tetragonal Zr3Ru2Pt intermetallic (P4/mmm)
functional: MACE-MPA-0 (machine-learned potential)
elastic modulus C44: 40.99 GPa
isotropic Poisson ratio (VRH): 0.398
longitudinal wave velocity of the polycrystalline aggregate: 4.709 km s⁻¹
isotropic aggregate VS: 1.936 km s⁻¹
elastic-constant Debye temperature TD: 248.2 K

cubic UCo4In intermetallic (F-43m)
functional: DFT-LDA
DOS within ~0.2 eV of EF: 1.303 states/eV per atom
maximum local spin moment: 0.000 μ_B

trigonal BaBiAsO6 (P312)
functional: r²SCAN
remark: doubtful
hole effective mass (harmonic mean over directions): 5.601 m0

rhombohedral In2Al5P5Sb2 (R3m)
functional: HSE
unit-cell edge length a: 4.092 angstrom
c-axis lattice parameter: 70.42 angstrom
volumetric mass density: 3.721 g cm⁻³
average nearest-neighbor distance ⟨dNN⟩: 2.461 angstrom
minimum distance from P to its nearest neighbors: 2.354 angstrom
longest P–neighbour distance in the first coordination sphere: 2.563 angstrom

monoclinic C2Cl3N (P21/c), at 1.5 GPa
functional: r2SCAN+D3(BJ)
hole effective mass (harmonic mean over directions): 2.770 m0

tetragonal K2ZrI4Br2 (I4/m)
functional: r²SCAN
hole effective mass (harmonic mean over directions): 0.782 m0

trigonal VSn3S7Te (P3m1)
functional: rev-vdW-DF2
DOS within ~0.4 eV of EF: 0.433 states/eV per atom
spin polarisation in the vicinity of the Fermi level: 47.55 %
maximum local spin moment: 1.222 μ_B

tetragonal FeCoPt6 intermetallic (I4/mmm)
functional: GGA-PBEsol
calculated energy band gap: 0.00 eV

MgHg5S2Te4 (P3m1), +1.2% biaxial strain in the (0001) plane
functional: PBEsol+D3
atomic volume: 29.8 A^3/atom

orthorhombic Ca2VO4 (calcium vanadium oxide) (Pbam), spins alternating (010) planes
functional: r2SCAN+rVV10
calculated smallest direct gap: 1.163 eV

CaAu4P2 (R-3m)
functional: HSE
calculated energy band gap: 0.00 eV

tetragonal BeMnS2 (beryllium manganese sulfide) (I-42d), at 3 GPa
functional: r²SCAN
atomic volume: 16.9 A^3/atom